Crystal & Space group & Functional & Remark & Energy of mixing from TiS2 and ZrS2 in the P21/c structure [meV/atom] \\
\hline
ZrTiS4 & P-1 & DFT-HSE06 & doubtful: it includes the strain energy of another functional's geometry & 17.27 \\